Computed values

Task: estimate the HSE06 hybrid DFT result for the Mg<sub>Al</sub><sup>×</sup> defect in AlLa<sub>2</sub>Mg in P4/mmm (32-atom cell, from the pure elements) (remark: doubtful: it includes the strain energy of another functional's geometry).
Answer: formation energy 0.46 eV

Task: estimate the rVV10 result for the V<sub>Se</sub><sup>×</sup> defect (site 2 of 7) in ordered InSe<sub>0.875</sub>S<sub>0.125</sub> in P3m1 (48-atom cell, from the pure elements).
Answer: formation energy 2.14 eV

Q: What does r2SCAN+D3(BJ) give for the V<sub>Te</sub><sup>×</sup> defect in TiTe<sub>2</sub> in R-3m (36-atom cell, Ti-rich)?
A: The formation energy is 0.92 eV.

Task: estimate the optB86b-vdW result for the C<sub>i</sub><sup>×</sup> defect in IrRuO<sub>4</sub> in Cmmm (24-atom cell, from the pure elements) (remark: doubtful: it includes the strain energy of another functional's geometry).
Answer: formation energy 3.99 eV

Q: What does HSE06 hybrid DFT give for a neutral Ni vacancy in La2Ni in C2/m (30-atom cell, La-rich) (remark: doubtful: it includes the strain energy of another functional's geometry)?
A: The formation energy is 0.17 eV.

Q: What does HSE06 hybrid DFT give for the V<sub>Ta</sub><sup>×</sup> defect (site 1 of 2) in AlTa<sub>2</sub>Zr<sub>3</sub>C<sub>2</sub> in P3m1 (32-atom cell, from the pure elements) (remark: doubtful: it includes the strain energy of another functional's geometry)?
A: The formation energy is 3.75 eV.

Q: What does HSE06 hybrid DFT give for the Vac<sub>Se</sub><sup>×</sup> defect (site 1 of 3) in VMo<sub>3</sub>Se<sub>3</sub>Te<sub>5</sub> in P3m1 (36-atom cell, from the pure elements) (remark: doubtful: it includes the strain energy of another functional's geometry)?
A: The formation energy is 0.00 eV.

Task: estimate the HSE06 hybrid DFT result for a neutral O vacancy in LiGaO2 in I-42d (32-atom cell, from the pure elements) (remark: doubtful: it includes the strain energy of another functional's geometry).
Answer: formation energy 4.38 eV

Q: What does r2SCAN meta-GGA give for the V<sub>O</sub><sup>×</sup> defect (site 1 of 5) in Lu<sub>2</sub>GeSiO<sub>7</sub> in Cm (33-atom cell, from the pure elements)?
A: The formation energy is 4.24 eV.

Task: estimate the HSE06 hybrid DFT result for the V<sub>Cd</sub><sup>×</sup> defect in Zn<sub>2</sub>Cd<sub>2</sub>SSe<sub>3</sub> in Amm2 (32-atom cell, from the pure elements) (remark: doubtful: it includes the strain energy of another functional's geometry).
Answer: formation energy 4.19 eV

Q: What does r2SCAN meta-GGA give for the V<sub>Se</sub><sup>×</sup> defect (site 1 of 2) in Ga<sub>2</sub>Ag<sub>2</sub>Se<sub>3</sub>Po in C2 (32-atom cell, from the pure elements)?
A: The formation energy is 2.11 eV.

Task: estimate the DFT (PBEsol) result for a neutral Pd vacancy (site 1 of 3) in Sr2Pd4SnSb3 in P-4m2 (30-atom cell, from the pure elements).
Answer: formation energy 1.19 eV